DFT results

Ni2TlAl in P4/mmm; LDA; formation energy: -0.05 eV per atom
ZnGeN2 in R3m, #160; PET-OMat-S (machine-learned potential); formation energy: -0.07 eV per atom
SnMoS2Se2 in Cm; LDA; formation energy: -0.44 eV per atom
CeNiSn in Pnma, #62; MACE-MPA-0 (machine-learned potential); formation energy: -0.59 eV per atom
In2SbP in P-4m2; WC; formation energy: -0.09 eV per atom
Sn3SSeTe in P3m1, #156; LDA+SOC (remark: doubtful: it includes the strain energy of another functional's geometry); formation energy: -0.41 eV per atom
SbGa3N2AsP in Cm, #8; MACE-MPA-0 (machine-learned potential); formation energy: -0.02 eV per atom
Zn6SnO8 in Fm-3m; LDA; formation energy: -1.59 eV per atom